DFT results

Q: What does B3LYP-D4/C-PCM give for the aqueous cleavage of the Hf-N bond of Hf(NH2)3-NHHf(NH2)3 (a cluster model of a nitrogen-rich nitride of Hf) by F⁻ (3 further explicit waters, etchant at 1 mol/L, a path on which the metal first binds the new group) (remark: this method missed its lab check; another path, with a much lower barrier, may be taken instead; the metal has fewer neighbors than in many solids, so may react far more easily than its film; the metal may hold too few waters; ωB97M-V's barriers on metals are below measured ones; forms with a further bridge, which can be much lower, were left out)?
A: The free energy difference at 25 °C between the two points that fix the ωB97M-V barrier (upper minus lower) is 43.9 kJ mol⁻¹.

Q: What does B3LYP-D4/C-PCM give for the aqueous cleavage of the Ta-O bond of TaO(OH)2-OTaO(OH)2 (a cluster model of Ta2O5) by water (3 further explicit waters, in pure water, hydrolysis) (remark: this method missed its lab check; the metal has fewer neighbors than in many solids, so may react far more easily than its film; the metal may hold too few waters; ωB97M-V's barriers on metals are below measured ones; forms with a further bridge, which can be much lower, were left out)?
A: The free energy difference at 25 °C between the two points that fix the ωB97M-V barrier (upper minus lower) is 54.2 kJ mol⁻¹.

Task: estimate the B3LYP-D4/C-PCM result for hydrolytic cleavage of the zirconium–oxygen bond of the ZrO2 model compound Zr(OH)3-OZr(OH)3 by H3O⁺ in aqueous acid (4 further explicit waters, etchant at 1 mol/L, hydrolysis) (remark: this method missed its lab check; the metal has fewer neighbors than in many solids, so may react far more easily than its film; the metal may hold too few waters; ωB97M-V's barriers on metals are below measured ones; forms with a further bridge, which can be much lower, were left out).
Answer: free energy difference at 25 °C between the two points that fix the ωB97M-V barrier (upper minus lower) 52.5 kJ mol⁻¹

Task: estimate the B3LYP-D4/C-PCM result for the aqueous oxidation of the Si-Ge bond of Si(OH)2-Ge on an edge of a ten-atom cage cut from silicon and capped with H, as on a (100) face, with Si elsewhere (a cluster model of SiGe) by peracetic acid (3 further explicit waters, etchant at 1 mol/L, multistep oxidation) (remark: this method missed its lab check; ωB97M-V's barriers for Ge and SiGe are far above those from measured etch rates).
Answer: free energy difference at 25 °C between the two points that fix the ωB97M-V barrier (upper minus lower) 63.8 kJ mol⁻¹

Q: What does B3LYP-D4/C-PCM give for the cleavage of the Si-N bond in SiH3-NHSiH3 (a model cluster for hydrogen-rich silicon nitride or polysilazane) by aqueous H3PO4 (3 further explicit waters, etchant at 1 mol/L, associative path) (remark: this method missed its lab check; rough, as its top isn't a saddle; ωB97M-V's Si-N barriers are far below those from measured etch rates)?
A: The free energy difference at 25 °C between the two points that fix the ωB97M-V barrier (upper minus lower) is 58.9 kJ mol⁻¹.

Task: estimate the B3LYP-D4/C-PCM result for the breaking of the Zr-O bond in a cluster model of ZrO2, Zr(OH)3-OZr(OH)3, on reaction with F⁻ in the aqueous phase (4 further explicit waters, etchant at 1 mol/L, a path on which the metal first binds the new group) (remark: this method missed its lab check; the metal has fewer neighbors than in many solids, so may react far more easily than its film; the metal may hold too few waters; ωB97M-V's barriers on metals are below measured ones; forms with a further bridge, which can be much lower, were left out).
Answer: free energy difference at 25 °C between the two points that fix the ωB97M-V barrier (upper minus lower) 55.2 kJ mol⁻¹

Task: estimate the B3LYP-D4/C-PCM result for wet-chemical Si-Ge bond oxidation in SiGe (SiH(OH)2-GeH3 cluster) by aqueous H2O2 containing NH3 (3 further explicit waters, etchant at 1 mol/L, its parts already together, multistep oxidation) (remark: this method missed its lab check; ωB97M-V's barriers for Ge and SiGe are far above those from measured etch rates).
Answer: free energy difference at 25 °C between the two points that fix the ωB97M-V barrier (upper minus lower) 42.9 kJ mol⁻¹

Q: What does B3LYP-D4/C-PCM give for the wet chemical oxidation of the Si-Si bond of Si(SiH3)(OH)2-SiH3 (Si cluster model) with aqueous HOCl (3 further explicit waters, etchant at 1 mol/L, one-step oxidation) (remark: this method missed its lab check; only the oxidant's O transfer was searched, and its Cl transfer may be much faster)?
A: The free energy difference at 25 °C between the two points that fix the ωB97M-V barrier (upper minus lower) is 72.7 kJ mol⁻¹.

Task: estimate the B3LYP-D4/C-PCM result for the aqueous cleavage of the Zr-O bond of Zr(OH)3-OZr(OH)3 (a cluster model of ZrO2) by H3PO4 (no further explicit waters, etchant at 1 mol/L, a path on which the metal first binds the new group) (remark: this method missed its lab check; the metal has fewer neighbors than in many solids, so may react far more easily than its film; the metal may hold too few waters; ωB97M-V's barriers on metals are below measured ones; forms with a further bridge, which can be much lower, were left out).
Answer: free energy difference at 25 °C between the two points that fix the ωB97M-V barrier (upper minus lower) 44.2 kJ mol⁻¹

Task: estimate the B3LYP-D4/C-PCM result for the aqueous cleavage of the Ge-O bond of Ge(OH)3-OGe(OH)3 (a cluster model of GeO2) by HF2⁻ (6 further explicit waters, etchant at 1 mol/L, associative path) (remark: this method missed its lab check).
Answer: free energy difference at 25 °C between the two points that fix the ωB97M-V barrier (upper minus lower) -2.7 kJ mol⁻¹

Q: What does B3LYP-D4/C-PCM give for the aqueous cleavage of the In-N bond of InCl2(H2O)-NHIn(OH)2(H2O) (a cluster model of InN) by water (3 further explicit waters, in pure water, hydrolysis) (remark: this method missed its lab check; the metal has fewer neighbors than in many solids, so may react far more easily than its film; the metal may hold too few waters; ωB97M-V's barriers on metals are below measured ones; forms with a further bridge, which can be much lower, were left out)?
A: The free energy difference at 25 °C between the two points that fix the ωB97M-V barrier (upper minus lower) is 70.8 kJ mol⁻¹.

Q: What does B3LYP-D4/C-PCM give for the aqueous cleavage of the Si-H bond of SiH(CH3)2-H (a cluster model of hydrogen-rich SiC or SiCO) by F⁻ (3 further explicit waters, etchant at 1 mol/L, associative path) (remark: this method missed its lab check)?
A: The free energy difference at 25 °C between the two points that fix the ωB97M-V barrier (upper minus lower) is 113.3 kJ mol⁻¹.